First-principles data

Compound  System  Theory  Remark  Result
NH2/H-terminated AlN(10-10) (one NH2 on each top-layer Al, one H on each top-layer N)  surface N atom (bonded to 3 H and Al; donating an H bond to Br, donating an H bond to N; 0.1 Å above the adsorbate-free surface's top heavy atom) beside reacted HBr (split into Br (with no bond to the surface) and H (on N)), coverage 1.08 per nm²  PBEsol ΔSCF on r²SCAN+rVV10 geometries  its lab check passed, but had no case like this; other products may be lower  binding energy Eb of the nitrogen 1s level with respect to the vacuum level of the surface without adsorbates (calibrated to one measured line) 403.83 eV; N 1s core-level shift with respect to the substrate line 2.89 eV
HfO2(001) (monoclinic, aminated, 3.8 bridging NH2 + 3.8 bridging OH per nm²)  N atom (bonded to 2 H and N, and to Hf of the surface; donating an H bond to O) of intact adsorbed N2H4, coverage 0.95 per nm²  HSE06 ΔSCF on r²SCAN+rVV10 geometries  its lab check passed, but had no case like this; the surface is metastable, as it has a lower form  binding energy Eb of the nitrogen 1s level with respect to the vacuum level of the surface without adsorbates (calibrated to one measured line) 405.45 eV
bare (-111) surface of monoclinic ZrO2  N atom (bonded to 2 C and Si, and to Zr of the surface; one of 2 alike) of intact adsorbed SiH(NMe2)3, coverage 0.75 per nm²  HSE06 ΔSCF on r²SCAN+rVV10 geometries  its lab check passed, but had no case like this  binding energy Eb of the nitrogen 1s level with respect to the vacuum level of the surface without adsorbates (calibrated to one measured line) 403.00 eV
(10-10) face of beta-Si3N4 bearing 4.5 NH2 and 4.5 NH species per square nanometre  surface N atom (bonded to 2 H and Si, and to Ga of the adsorbate; donating 2 H bonds to N; 0.1 Å above the adsorbate-free surface's top heavy atom) beside intact adsorbed GaMe3, coverage 0.76 per nm²  r²SCAN ΔSCF on r²SCAN+rVV10 geometries  its lab check passed, but had no case like this  binding energy Eb of the nitrogen 1s level with respect to the vacuum level of the surface without adsorbates (calibrated to one measured line) 402.56 eV; N 1s core-level shift with respect to the substrate line 1.22 eV; N 1s BE shift from the substrate line (initial-state part only) 0.70 eV; final-state relaxation term in BE(N 1s) − BE(substrate N 1s) 0.52 eV